Computed values

ScZnAlO4 in Imma was studied in BEEF-vdW, where its E_form equals -2.79 eV atom⁻¹. Within HSE06, ordered Sn0.5Ge0.5S in Pm is found to have a calculated energy gap of 0.43 eV. 2H-SnS2 in P-3m1 (-4.5% biaxial strain in the (0001) plane) was studied in LDA, where its average volume per atom equals 20.6 Å³/atom. YCo2Ge2 in Fmmm was studied in r²SCAN, where its unit-cell parameter a equals 5.550 Å, its b-axis lattice constant equals 5.551 Å, its c equals 10.08 Å, its density ρ equals 7.533 g/cm^3, its nearest-neighbor distance averaged over all atoms equals 2.463 Å and its average distance d_avg from Y to the 16 nearest atoms equals 3.128 Å. Mg6IrRh2 in P-3m1 was studied in r²SCAN, where its phonon-limited basal-plane resistivity at 300 K equals 8.772 μΩ-cm, its c-axis resistivity due to electron-phonon scattering at 300 K equals 14.66 μΩ-cm, its electron-phonon coupling parameter equals 0.205 and its conduction-electron mean free path at 300 K equals 15.90 nm. ZrSnBr8 in P2 was studied in HSE06+D3, where its softest optical mode frequency at q = 0 (negative if unstable) equals 23.64 1/cm. LaRhNiGa2 in I-4m2 was studied in GGA-PBEsol, where its average volume per atom equals 17.7 Å³/atom. NbMo4Pt2Ru in P-4m2 was studied in r²SCAN, where its DOS within ~0.2 eV of E_F equals 0.655 states/eV per atom. Li2InGaO4 in I-4 (at 3 GPa) was studied in B3PW91, where its calculated energy gap equals 4.27 eV. Within HSE06, Al2B2As3P in Pm is found to have a calculated energy gap of 0.79 eV. CsRb2BiF6 in R3 (+1% biaxial strain in the (0001) plane, other dimensions held) was studied in HSE06, where its calculated energy gap equals 6.19 eV. In3Ga2B2P7 in R3m was studied in r2SCAN+SOC, where its E_form equals -0.12 eV atom⁻¹.